{"compound": "tantalum monoarsenide", "space_group": "P6₃mc, hexagonal", "method": "PBEsol", "volume [Å^3/atom]": 18.0}
{"compound": "Li₄NCl", "space_group": "R3̄m, rhombohedral", "system": "-1% biaxial strain parallel to (0001)", "method": "PBE", "volume [Å^3/atom]": 12.6}
{"compound": "antifluorite dilithium sulfide", "space_group": "Fm3̄m, cubic", "method": "GW (G₀W₀@PBE)", "calculated smallest valence-to-conduction band gap at the same k-point [eV]": 6.157}
{"compound": "Hf₂WSiO₈", "space_group": "Pm, monoclinic", "method": "PW91", "density of states N(E) averaged over approximately EF ± 0.4 eV [states/eV per atom]": 0.231}